{"formula": "As1 Pd2 Te1", "sg": "P-6m2", "xc": "optB86b-vdW", "remark": "doubtful: it includes the strain energy of another functional's geometry", "ΔH_f [eV per atom]": -0.3}
{"formula": "Po2 S1 Se1 Zn4", "sg": "I-42m", "xc": "r²SCAN", "ΔH_f [eV per atom]": -0.5}
{"formula": "6H-BaFeO3", "sg": "P6_3/mmc", "xc": "r²SCAN", "remark": "doubtful: it includes the strain energy of another functional's geometry", "ΔH_f [eV per atom]": -2.3}
{"formula": "Os3 Pd4", "sg": "C2/m", "xc": "PET-MAD-S 1.6 (machine-learned potential)", "ΔH_f [eV per atom]": 0.2}
{"formula": "Hf4Ni2AsP", "sg": "P-1", "xc": "optB88-vdW", "remark": "doubtful: it includes the strain energy of another functional's geometry", "ΔH_f [eV per atom]": -0.9}
{"formula": "Au1 Cu1 Rh2 Sc4", "sg": "R-3m", "xc": "HSE06", "remark": "doubtful: it includes the strain energy of another functional's geometry", "ΔH_f [eV per atom]": -0.9}
{"formula": "S3 Y2", "sg": "Pnma", "observed": "S3 Y2 (P21/m): formation enthalpy -1180 kJ/mol (298 K)", "xc": "PBEsol", "ΔH_f [eV per atom]": -2.2}
{"formula": "V5Ge", "sg": "Cmmm", "xc": "PBEsol", "ΔH_f [eV per atom]": -0.2}
{"formula": "Ba3 O12 Ta4", "sg": "Im-3m", "xc": "HSE06", "ΔH_f [eV per atom]": -3.0}
{"formula": "Al2 Ga1 Te3", "sg": "C2/m", "case": "two-dimensional structure, 1 ML", "xc": "PBEsol+D3(BJ)", "ΔH_f [eV per atom]": -0.1}
{"formula": "Na3 O4 Sb1", "sg": "P4_122", "observed": "Na3 O4 Sb1 (phase not stated): formation enthalpy -352 kcal/mol (298 K)", "xc": "HSE06", "ΔH_f [eV per atom]": -1.7}
{"formula": "Al1 In1 Ti2", "sg": "P4/mmm", "xc": "PBEsol", "ΔH_f [eV per atom]": -0.3}
{"formula": "Ba2 In6 Sn1", "sg": "P-3m1", "xc": "PET-OMat-S (machine-learned potential)", "ΔH_f [eV per atom]": -0.4}
{"formula": "MgAg2GeO4", "sg": "I-4", "xc": "HSE06", "remark": "doubtful: it includes the strain energy of another functional's geometry", "ΔH_f [eV per atom]": -1.4}
{"formula": "Hf2 N4 Nb1 V1", "sg": "Cm", "xc": "optPBE-vdW", "remark": "doubtful: it includes the strain energy of another functional's geometry", "ΔH_f [eV per atom]": -1.5}
{"formula": "Al1 La2 Si1", "sg": "P2_1/m", "xc": "AM05", "remark": "doubtful: it includes the strain energy of another functional's geometry", "ΔH_f [eV per atom]": -0.6}
{"formula": "Cs2 O8 Se2 Sr1", "sg": "R-3m", "xc": "AM05", "remark": "doubtful: it includes the strain energy of another functional's geometry", "ΔH_f [eV per atom]": -1.3}
{"formula": "Pt1 S6 Sn1 Ta1", "sg": "Cm", "case": "two-dimensional structure, 1 ML", "xc": "rVV10", "ΔH_f [eV per atom]": -0.6}
{"formula": "N5 Ti6", "sg": "C2/m", "xc": "PET-MAD-S 1.6 (machine-learned potential)", "ΔH_f [eV per atom]": -1.9}
{"formula": "As3 Ca4 P1 Pd4", "sg": "Fmm2", "xc": "PBEsol", "ΔH_f [eV per atom]": -1.0}
{"formula": "Nb2 Ni7", "sg": "C2/m", "xc": "r2SCAN+rVV10", "ΔH_f [eV per atom]": -0.2}
{"formula": "Cl2 Li1 Rb1", "sg": "P4/nmm", "xc": "WC", "ΔH_f [eV per atom]": -1.9}
{"formula": "Al1 Ge2 In1 O7", "sg": "Imma", "xc": "LDA", "remark": "doubtful: it includes the strain energy of another functional's geometry", "ΔH_f [eV per atom]": -2.2}
{"formula": "Ge1 Mo3 Si5", "sg": "Imm2", "xc": "PET-OMAD-S (machine-learned potential)", "ΔH_f [eV per atom]": -0.5}